Simulation summary

| Compound | Symmetry | System | Functional | Remark | Formation energy [eV/atom] | measured |
|---|---|---|---|---|---|---|
| cubic LaAlO3 | Pm-3m | - | GGA-PBEsol | - | -3.41 | LaAlO3 (perovskite, R-3c): formation enthalpy = -1801.6 kJ/mol (298 K) |
| ZrS2 (zirconium disulfide) | - | sheet | PBE+rVV10L | doubtful: it includes the strain energy of another functional's geometry | -1.56 | - |
| BiMgLi | P4/nmm | - | PET-OMat-S (machine-learned potential) | - | -0.35 | - |
| NiPdCoFe | R3m | - | r²SCAN | doubtful: it includes the strain energy of another functional's geometry | 0.06 | - |
| SnAgPdNi | P4/mmm | (2,2) superlattice | GGA-PBEsol | - | -0.25 | - |
| PdBrCl | R-3m | 2 + 2 superlattice | rev-vdW-DF2 | - | -0.37 | - |
| BaAsP | P6/mmm | (2,2) superlattice | DFT-LDA | doubtful: it includes the strain energy of another functional's geometry | -0.72 | - |
| CeLaBr6 | P-6 | - | MACE-MPA-0 (machine-learned potential) | - | -2.12 | - |
| LiAgF | C2/m | 2 + 2 superlattice | SCAN | doubtful: it includes the strain energy of another functional's geometry | -1.77 | - |
| SnSi2Ge3 | Imm2 | - | DFT-LDA | - | 0.05 | - |
| tetrataenite (FeNi) | - | - | RPBE | doubtful: it includes the strain energy of another functional's geometry | -0.07 | - |
| A15 GaNb3 | - | - | GGA-PBEsol | - | -0.21 | - |
| TaNbW2S4Se4 | Pm | 2 + 2 superlattice | rev-vdW-DF2 | doubtful: it includes the strain energy of another functional's geometry | -0.88 | - |
| Zr4CN3 | C2/m | - | r²SCAN | - | -1.80 | - |
| YNbO4 (yttrium niobate) | P2/c | - | RPBE | doubtful: it includes the strain energy of another functional's geometry | -3.06 | - |
| ZrHfSe2Te2 | Cm | (1,1) superlattice | PBE+D3(BJ) | - | -1.09 | - |
| TiHfW2O8 | Pmmm | (1,1) superlattice | GGA-PBE | - | -2.40 | - |
| Pb2CSi | P-4m2 | - | PET-OMAD-S (machine-learned potential) | - | 1.10 | - |
| GeC (germanium carbide) | - | sheet | revTPSS | doubtful: it includes the strain energy of another functional's geometry | 0.74 | - |
| HfZrCN | P3m1 | 3 + 3 superlattice | GGA-PBEsol | doubtful: it includes the strain energy of another functional's geometry | -1.34 | - |
| Ni2Pt3CoFe2 | Pmm2 | - | SevenNet-0 (machine-learned potential) | - | -0.09 | - |
| Cu2NiCo | P3m1 | - | r²SCAN | doubtful: it includes the strain energy of another functional's geometry | 0.06 | - |
| CdZnC2O6 | R-3 | (1,1) superlattice | SevenNet-l3i5+D3(BJ) (machine-learned potential) | - | -1.42 | - |
| ordered CuCl0.5Br0.5 | Pmc2_1 | - | DFT-LDA | - | -0.47 | - |
| InY2 | P6_3/mmc | - | vdW-DF2 | doubtful: it includes the strain energy of another functional's geometry | -0.27 | - |
| NiCoPt2Fe2Mn2 | Pm | (1,1) superlattice | MACE-MPA-0 (machine-learned potential) | - | 0.01 | - |
| SnHfGeSiO8 | I-4 | (1,1) superlattice | MACE-MPA-0 (machine-learned potential) | - | -2.48 | - |
| YAl2Ge2 | P-3m1 | - | GGA-PBE | - | -0.42 | - |
| VSnS4 | P-3m1 | - | GGA-PBE | doubtful: it includes the strain energy of another functional's geometry | -0.52 | - |
| VTiGe2Si2 | F222 | (1,1) superlattice | optB88-vdW | doubtful: it includes the strain energy of another functional's geometry | -0.27 | - |
| ZrWSn2Se8 | C2/m | - | GGA-PBEsol | doubtful: it includes the strain energy of another functional's geometry | -0.52 | - |
| Pd2PtNiSi4 | Pm | (1,1) superlattice | GGA-PBE | - | -0.55 | - |